{"formula": "Au3Pt", "sg": "#25", "case": "V_Au× defect (site 3 of 3), supercell of 32 atoms", "xc": "DFT (r2SCAN)", "mean outward shift of the defect site's first shell of neighbours [Å]": -0.053, "largest shift of a host atom [Å]": 0.132}
{"formula": "LuYLa2O6", "sg": "#14", "case": "Y_Lu× defect, supercell of 40 atoms", "xc": "hybrid DFT (HSE06)", "mean outward shift of the defect site's first shell of neighbours [Å]": 0.024, "largest shift of a host atom [Å]": 0.032}
{"formula": "La2Ir4GaSi3", "sg": "P-4m2", "case": "neutral Si vacancy (5-fold site), 30-atom cell", "xc": "DFT (r2SCAN)", "mean outward shift of the defect site's first shell of neighbours [Å]": 0.105, "largest shift of a host atom [Å]": 0.521}
{"formula": "Zr5Ti5Ge6", "sg": "Amm2", "case": "neutral Ti vacancy (5-fold site), 32-atom cell", "xc": "DFT (r2SCAN)", "mean outward shift of the defect site's first shell of neighbours [Å]": 0.000, "largest shift of a host atom [Å]": 0.062}